BiIn4Te3 [I4/mmm] by DFT (r2SCAN) -> lattice parameter a 6.254 angstrom, cell length c 12.39 angstrom
Ti4O5 [I4/m], C atom occupying an O lattice site (CO) (5-fold site), 1/20 substitution by r²SCAN+D3(BJ) -> density of states within about 0.4 eV of the Fermi energy 0.403 states/eV per atom
AgLaMgSi2 [I-4m2] by PET-OMAD-S (machine-learned potential) -> stiffness matrix element C44 44.75 GPa, isotropic Poisson ratio (VRH) 0.273, longitudinal wave velocity of the polycrystalline aggregate 4.978 km s⁻¹, polycrystalline shear wave velocity 2.783 km s⁻¹, elastic Debye temperature θD 341.1 K
Ruddlesden-Popper Ba2SnO4 [I4/mmm], (100) surface, 4.2 Å film by HSE12 -> electron affinity (EA) 1.35 eV
PtTi10Sb5 [I422], neutral Ti antisite on the Sb site (TiSb) (next to 10 Ti), vs. pure elements, 32 atoms/cell by PET-MAD-S 1.6 (machine-learned potential) -> energy of formation 2.31 eV
TiZr2Pb3O9 [P3m1], neutral Zr-site vacancy (VZr) (site 2 of 2), supercell of 30 atoms by DFT-PBEsol (remark: doubtful: the moment doesn't fit the electron count, so bands are partly filled on this k-mesh) -> calculated largest energy gap near the Fermi level 2.024 eV, calculated HOMO-LUMO gap 0.000 eV
Ge2Si5C5Sn2 [R3m], In atom occupying a Ge lattice site (InGe) (site 2 of 2), 1/6 substitution by hybrid DFT (HSE06) -> density of states within about 0.4 eV of the Fermi energy 0.132 states/eV per atom
WTaO4, (100)-oriented film, thickness ≈ 8 Å, indexed as {001} in the underlying tetragonal cell, Mo substituted for the outermost Ta by DFT-PBEsol -> mean nearest-neighbor separation 1.948 angstrom, out-of-plane distance between the outermost atoms 7.040 angstrom, dNN between a substituted site and the rest of the film 1.936 angstrom